First-principles data

formula & space group & system & functional & result & observed \\
\hline
ZrPt3 & I4/mmm & - & LDA (VWN) & DOS within ~0.2 eV of E$_F$ 0.448 states/eV per atom; average Fermi velocity 4.140 10⁵ m/s & - \\
Ir$_3$Ca$_2$As$_4$ & P4mm, no. 99 & - & PBEsol & V/N 18.7 Å³/atom & - \\
nickel disulfide (NiS$_2$) & P6$_3$mc, no. 186 & uniaxial [11$\bar{2}$0] strain of -3.6%, laterally clamped & r2SCAN-L & DOS within ~0.2 eV of E$_F$ 0.327 states/eV per atom & - \\
CaPb2Hf3O9 & Cmmm & at 4.5 GPa & HSE06 & theoretical lowest direct bandgap 4.311 eV & - \\
Be$_2$SbN$_3$ & Cmc2$_1$, no. 36 & - & HSE06 & V/N 9.6 Å³/atom & - \\
Sc3Ga2N5 & I-4m2 & -1.2% biaxial strain in the (001) plane & PBEsol & V/N 12.9 Å³/atom & - \\
TmLiS$_2$ & R$\bar{3}$m, no. 166 & - & PBEsol & crystal density 5.237 g/cm3; ⟨d$_{NN}$⟩ 2.669 Å; unit cell dimension a 3.831 Å; cell parameter along the c axis 17.96 Å; mean bond length between the Li site and its 6 nearest neighbours 2.667 Å & a = 3.829, c = 18.48 Å (α-NaFeO2 type, X-ray diffraction) \\
Mo$_2$S$_2$SeTe & - & 2D sheet, isotropic in-plane strain of +2.4% & PBEsol & theoretical lowest direct bandgap 1.268 eV & - \\
CeFeGe2 & Cmcm & - & PET-OMat-S (machine-learned potential) & lowest optical phonon frequency at Γ (imaginary shown as negative) -33.19 1/cm & - \\
Ga$_3$Zn$_4$CuY$_2$ & P$\bar{4}$m2, no. 115 & (100)-plane biaxial strain: -2% & HSE06 & V/N 17.6 Å³/atom & - \\
SnTa$_4$C$_2$As & P$\bar{6}$m2, no. 187 & (0001)-plane biaxial strain: +1.6% & HSE12s & DOS within ~0.2 eV of E$_F$ 0.268 states/eV per atom; energy difference ΔE with respect to the unstrained lattice 7.045 meV atom⁻¹; average in-plane normal stress (+ tensile, − compressive) 5.003 GPa & - \\
SrKAs & P4/nmm, no. 129 & - & DD-RSH-CAM & theoretical lowest direct bandgap 1.879 eV; median energy of optical transitions 4.298 eV & - \\